Computed values

| compound | symmetry | system | method | remark | ⁴⁷Ti isotropic hyperfine coupling constant [MHz] | axial component of the ⁴⁷Ti hyperfine tensor, (A∥ − a_iso)/2 [MHz] | ⁴⁷Ti quadrupolar coupling constant [MHz] | spin-up minus spin-down electron count in the atom's Voronoi cell [electrons] |
|---|---|---|---|---|---|---|---|---|
| rutile TiO2 | P42/mnm | vacancy of O next to a vacancy of Ti, charge -1, spin 1/2, about C1 symmetry, nucleus: Ti with 6 O at 1.84 to 2.15 Å, 3.23 Å from the atom with the most spin | PBEsol on HSE06 geometries | this charge is never the stable one | 0.99 | -0.13 | -11.5 | -0.001 |